Computed values

O vacancy near the amorphous La2O3/amorphous SiO2 interface (interface 2, depth 4.0 Å into a-La2O3, 4 lanthanum neighbors) was studied in TASK (remark: one site in one model; a metastable level in HSE06; the defect moves or rebonds away from this site; not converged with the cell's size; a lower structure may be missing; the same calculation in HSE06 missed its lab check), where its ε(+2/+1) − E_VBM, a-La2O3 equals 3.70 eV.